DFT results

According to LDA, Cd3SnTe4 [Pm-3m] has a volume of 27.1 Å³ per atom.
At the AK13 level, BeZn$_{3}$S$_{4}$ [No. 215] shows a directionally averaged hole effective mass (harmonic mean) of 0.603 mₑ.
At the r2SCAN level, Ag$_{2}$CdGeSe$_{3}$Te [No. 8] shows a formation enthalpy of -0.32 eV per atom.
At the MACE-MPA-0 (machine-learned potential) level, Ni2AuAl [P4/mmm] shows a VRH shear modulus G of 43.88 GPa, a polycrystalline Young's modulus (Hill) of 120.2 GPa, a C$_{11}$ of 172.3 GPa, a C$_{12}$ of 134.7 GPa, a C$_{13}$ of 148.1 GPa and a C$_{33}$ of 174.8 GPa.
According to MACE-MPA-0 (machine-learned potential), PbGeTe$_{6}$ [No. 123] (+0.8% biaxial strain in the (110) plane) has a volume of 32.4 Å³ per atom.
According to SevenNet-l3i5 (machine-learned potential), Fe$_{3}$Pt$_{2}$Pd$_{5}$ [No. 123] (remark: without LO-TO splitting) has a highest-frequency Γ mode without LO–TO splitting of 475 cm⁻¹.
At the HSE06 level, Ag$_{2}$In$_{5}$ [No. 12] shows a formation enthalpy of 0.01 eV per atom.
At the MACE-MPA-0 (machine-learned potential) level, CoNi3Pd4 [R3m] shows a lowest Γ-point phonon frequency excluding acoustic modes (imaginary reported as negative) of 46.46 cm⁻¹.
According to OFR2, MgZnGe [No. 194] has a volume of 18.2 Å³ per atom.
According to PBEsol, AuH [No. 186] has a lowest Γ-point phonon frequency excluding acoustic modes (imaginary reported as negative) of 18.74 cm⁻¹.
At the SCAN level, Sc$_{5}$Bi$_{4}$Se [No. 71] shows a N(E) within ~0.2 eV of E$_{F}$ of 0.297 states/eV per atom.
According to HSE06, In2O3 [C2/m] (+1.5% biaxial strain in the (001) plane) has a calculated minimum direct band gap of 2.117 eV. In the lab, unstrained In2O3 (cubic, Ia-3) shows a band gap of 2.8 eV (direct).